First-principles data

PBE0-D3(BJ) on r²SCAN+rVV10 geometries predicts that the reaction Nb-O + HCl → Nb-Cl + H-O of one molecule with one Nb-O bond in amorphous Nb2O5 (at one 1.9 Å bond picked as typical, with the attacked Nb bonded to 6 O, and the leaving O to 3 Nb at angles of 106° and 131° to the bond) (remark: the same calculation in r2SCAN+rVV10 missed its lab check on reaction energies; a learned potential made the glass; other bonds change too; the search is unsure in glasses with a metal; the molecule falls apart with no barrier; the attacked bond doesn't fully break; includes a lasting rearrangement of the glass) has a ΔE_rxn (vs. free molecule + empty glass, negative = favourable) of 0.41 eV.
RPBE//rev-vdW-DF2 predicts that the reaction TiCpCl3* + H* → TiCl3* + CpH* on Si/Ti-terminated C54-TiSi2(131) (axes a < b < c) (remark: this method puts whole depositions too far uphill) has an energy of reaction with all species adsorbed separately of -0.92 eV.
r²SCAN+rVV10//rev-vdW-DF2 gives the reaction Mo((CH3)3CN)2(N(CH3)2)2* → Mo(CH3C(CH2)(CH3)N)((CH3)3CN)(N(CH3)2)2* + H* on Si-terminated Mo5Si3(110) (remark: this method puts whole depositions too far uphill) an energy of reaction with all species adsorbed separately of -0.46 eV.
RPBE//r²SCAN+rVV10 predicts that the reaction InMe3 → InMe2* + Me* (dissociative adsorption) on bare RuO2(110) surface (1.18 nm² cell) (remark: not checked against measurements; its electronic state is in doubt; r2SCAN+rVV10's magnetism here may be an artefact) has an energy of reaction, from isolated reactants to product of -0.42 eV and an energy of the product at the best site found, relative to the separated reactants of -1.02 eV.
RPBE//rev-vdW-DF2 predicts that the surface reaction SiH2F(a) → SiHF(a) + H(a) on the Si termination of HfSi(210) (unit cell axes b < c < a) (remark: not checked against measurements) has an energy of reaction with all species adsorbed separately of 0.21 eV.
optB88-vdW//rev-vdW-DF2 predicts that SiH3Cl* dissociation to SiH2Cl* + H* on the (112) face of Si-terminated tetragonal MoSi2 carrying 4.0 N(CH3)2 per nm² (1.24 nm² cell) (remark: not checked against measurements) has an energy of reaction with all species adsorbed separately of -0.49 eV.
RPBE//rev-vdW-DF2 predicts that the reaction Hf(MeCp)2(NH2)* + H* → Hf(MeCp)(NH2)* + MeCpH* on Hf/N-terminated HfN(100) (MeCpH: 1-methylcyclopentadiene) (remark: this method puts whole depositions too far uphill) has an energy of reaction with all species adsorbed separately of -0.09 eV.
PBE0-D3(BJ) on r²SCAN+rVV10 geometries predicts that the reaction Si-H + NH3 → Si-NH2 + H2 of one molecule with one Si-H bond in hydrogenated silicon-rich silicon nitride (SRN, a-SiN:H, H atomic fraction 13%) represented by Si52N56H16 (at one 1.49 Å bond picked as typical, with the attacked Si bonded to 1 H, 2 N and 1 Si, and the leaving H to 1 Si) (remark: the same calculation in r2SCAN+rVV10 missed its lab check on reaction energies; the glass is a bond-switching model) has an energy of reaction (referenced to the free gas and pristine glass, with the byproduct desorbed to the gas phase, negative when favorable) of -0.57 eV.
ωB97M-V//r²SCAN+rVV10 gives the reaction O-VO(OiPr)2* → O-VO(OH)(OiPr)* + MeCH=CH2 (alkene elimination; following O-H* + VO(OiPr)3 → O-VO(OiPr)2* + iPrOH; the grafted V is bonded to one O of the surface) on hydroxylated α-cristobalite SiO2(101) with 4.9 single silanols per nm² (1.63 nm² cell) (remark: not checked against measurements) a net reaction energy to the desorbed, separated products of 1.24 eV, a ΔEr at the best site identified, products at infinite separation of 0.97 eV, a reaction energy with products still adsorbed of 0.76 eV and a desorption energy of the gaseous product of 0.47 eV.
r²SCAN+rVV10 gives the reaction O-H* + (O)2AlEt* → (O)3Al* + C2H6 (later ligand exchange; following O-H* + AlEt3 → O-AlEt2* + C2H6 and then O-H* + O-AlEt2* → (O)2AlEt* + C2H6; the grafted Al is bonded to two O and one OH of the surface) on hydroxylated α-Al2O3(0001), with 15.3 bridging OH per nm² (1.37 nm² cell) (remark: not checked against measurements) a net reaction energy to the desorbed, separated products of -0.03 eV, a reaction energy with products still adsorbed of -0.27 eV and a desorption energy of the gaseous product of 0.24 eV.
RPBE//rev-vdW-DF2 gives the reaction Rh(acac)(cod)* → Rh(CH3C(O)CHC(CH2)O)(cod)* + H* on Rh(211) (acac: acetylacetonate, cod: 1,5-cyclooctadiene) (remark: this method puts whole depositions too far uphill) an energy of reaction with all species adsorbed separately of -0.32 eV.
rev-vdW-DF2 predicts that CNH(a) → CN(a) + H(a) on Ti5Si3(0001)-Si/Ti (remark: not checked against measurements; the program warned about an electronic state; an adsorbed atom has sunk below the surface) has an energy of reaction with all species adsorbed separately of -0.94 eV.
rev-vdW-DF2 on r²SCAN+rVV10 geometries predicts that the reaction Si-O + H2S → Si-SH + H-O of one molecule with one Si-O bond in fluorosilicate glass (SiOF) with 7% F (modelled as Si36F8O68) (at one 1.62 Å bond picked for a low transition state, with the attacked Si bonded to 1 F and 3 O, and the leaving O to 2 Si at an angle of 122° to the bond) (remark: the same calculation in r2SCAN+rVV10 missed its lab check on reaction energies; the glass is a bond-switching model) has a ΔE_rxn (vs. free molecule + empty glass, negative = favourable) of 0.58 eV.
r²SCAN+rVV10 gives the reaction Si-O + HBr → Si-Br + H-O of one molecule with one Si-O bond in borophosphosilicate glass with three B and two P to 14 Si (modelled as Si28B6P4O75) (at one 1.62 Å bond picked as typical, with the attacked Si bonded to 4 O, and the leaving O to 2 Si at an angle of 142° to the bond) (remark: this method missed its lab check on reaction energies; the glass is a bond-switching model; the attacked bond doesn't fully break) a ΔE_rxn (vs. free molecule + empty glass, negative = favourable) of 1.35 eV.
rev-vdW-DF2 predicts that the reaction Mo(C6H6)2* → Mo(C6H6)* + C6H6* on Mo(110) precovered with 11.4 O per nm² (1.75 nm² cell) (remark: this method puts whole depositions too far uphill; includes a transfer of charge that depends on the cell, and is probably overstated; the layer rearranges into a higher form than its reference, and a lower one may exist; the layer has a lower arrangement that the search missed) has an energy of reaction with all species adsorbed separately of -0.94 eV.
r²SCAN on r²SCAN+rVV10 geometries predicts that the reaction La-O + H2 → La-H + H-O of one molecule with one La-O bond in La2O3 (amorphous) (at one 2.31 Å bond picked as typical, with the attacked La bonded to 5 O, and the leaving O to 4 La at angles of 98°, 103° and 124° to the bond) (remark: the same calculation in r2SCAN+rVV10 missed its lab check on reaction energies; a learned potential made the glass; other bonds change too; the search is unsure in glasses with a metal; the attacked bond doesn't fully break) has a ΔE_rxn (vs. free molecule + empty glass, negative = favourable) of 0.51 eV.
optB88-vdW//rev-vdW-DF2 gives the reaction AlH2(N(CH3)2)* → AlH(N(CH3)2)* + H* on Al-terminated D023-ZrAl3(110) (remark: this method puts whole depositions too far uphill) an energy of reaction with all species adsorbed separately of 0.16 eV.
r²SCAN+rVV10//rev-vdW-DF2 gives Si2H6* → SiH3SiH2* + H* (MnP-type RhSi(011), b < a < c, Si-terminated, precovered with 12.6 Si nm⁻²) (1.58 nm² cell) (remark: not checked against measurements; the search may have missed a lower arrangement of the layer) an energy of reaction with all species adsorbed separately of -1.00 eV.
optB88-vdW//rev-vdW-DF2 gives the reaction Ru(CH2CHCHCH2)(PhEt)* → Ru(CH2CHCHCH2)* + PhEt* on Ru(0001) (PhEt: ethylbenzene) (remark: this method puts whole depositions too far uphill; a bond is so stretched that an adsorbate may be little more than its pieces) an energy of reaction with all species adsorbed separately of -0.75 eV.
r²SCAN+rVV10 gives the reaction Si-O + NH3 → Si-NH2 + H-O of one molecule with one Si-O bond in CaMgSi2O6 (amorphous) (at one 1.6 Å bond picked as typical, with the attacked Si bonded to 4 O, and the leaving O to 1 Si, 1 Mg and 1 Ca at angles of 118° and 144° to the bond) (remark: this method missed its lab check on reaction energies; a learned potential made the glass; other bonds change too; the search is unsure in glasses with a metal) a ΔE_rxn (vs. free molecule + empty glass, negative = favourable) of 0.90 eV.
r²SCAN+rVV10 predicts that the reaction H2O → OH* + H* (dissociative adsorption) on unpassivated Si(100) with a p(2×2) buckled-dimer reconstruction (1.18 nm² cell) (remark: not checked against measurements; the path was followed in a higher electronic state) has a reaction energy ΔEr with respect to the isolated reactants of -2.63 eV.
r²SCAN+rVV10 predicts that the reaction Ge-Se + H2O → Ge-OH + H-Se of one molecule with one Ge-Se bond in amorphous GeSe (at one 2.37 Å bond picked as typical, with the attacked Ge bonded to 2 Se and 2 Ge, and the leaving Se to 2 Ge at an angle of 107° to the bond) (remark: this method missed its lab check on reaction energies; a learned potential made the glass) has a ΔE_rxn (vs. free molecule + empty glass, negative = favourable) of 0.95 eV.
optB88-vdW//rev-vdW-DF2 gives the surface reaction Cu(CH3NC(CH3)NCH2)_ads → Cu_ads + CH3NC(CH3)NCH2_ads on Cu(111) (remark: this method puts whole depositions too far uphill) an energy of reaction with all species adsorbed separately of 0.06 eV.
rev-vdW-DF2 on r²SCAN+rVV10 geometries gives the reaction Si-O + HF → Si-F + H-O of one molecule with one Si-O bond in La2Si2O7 (amorphous) (at one 1.61 Å bond picked for a low transition state, with the attacked Si bonded to 4 O, and the leaving O to 1 Si and 2 La at angles of 121° and 125° to the bond) (remark: the same calculation in r2SCAN+rVV10 missed its lab check on reaction energies; a learned potential made the glass; other bonds change too; the search is unsure in glasses with a metal; the attacked bond doesn't fully break) a ΔE_rxn (vs. free molecule + empty glass, negative = favourable) of -0.51 eV.